Calculations on an O atom (bonded to 2 In and 1 Ga; 3.38 Å from the defect) at an O vacancy (charge 0; the missing O was bonded to 1 In and 3 Zn; nearest metals Zn at 1.7 Å, Zn at 1.9 Å, In at 2.0 Å, Zn at 2.5 Å and Ga at 3.5 Å) in amorphous form of InGaZnO4 with r²SCAN (remark: such values missed their lab check; a learned potential made the glass; it may ionize in a larger cell; the sign means little, as η is near 1) yield a ¹⁷O quadrupole coupling constant (C_Q) of 3.49 MHz and an asymmetry parameter of the nuclear quadrupole interaction of 0.95.